Calculated properties

[DFT (r2SCAN)] Ti4C3 (C2/m): K_0 = 202 GPa
[r2SCAN+rVV10] Cr2Rh2N (R-3m): K_0 = 221 GPa
[DFT (r2SCAN)] Tm2GeS (R-3m): K_0 = 78 GPa
[DFT (r2SCAN)] CuAuS (Cmme, no. 67): K_0 = 73 GPa
[DFT (r2SCAN)] YGe64 (P-43m, no. 215): K_0 = 62 GPa
[r2SCAN+rVV10] SrSn3Sb4 (Pnma, no. 62): K_0 = 35 GPa
[DFT (r2SCAN)] V6CoPd (P4/mmm, no. 123): K_0 = 162 GPa
[r2SCAN+rVV10] Sc6In2N (Fm-3m, no. 225): K_0 = 83 GPa
[DFT (r2SCAN)] Dy3Al (P63/mmc): K_0 = 54 GPa
[DFT (PBEsol)] Cr3GeN (P-42_1m, no. 113): K_0 = 236 GPa
[DFT (r2SCAN)] TaNb3Se2 (C2/m): K_0 = 132 GPa
[DFT (r2SCAN)] Cu3Ag4 (I4/mmm, no. 139): K_0 = 120 GPa
[DFT (r2SCAN)] Ag16Cu8RuP7Se32 (P1, no. 1): K_0 = 41 GPa
[DFT (r2SCAN)] Cu7Au5 (P4/mmm, no. 123): K_0 = 158 GPa
[DFT (r2SCAN)] LuMoO4 (P-1, no. 2): K_0 = 112 GPa
[DFT (r2SCAN)] Hf2Se3 (Cc, no. 9): K_0 = 75 GPa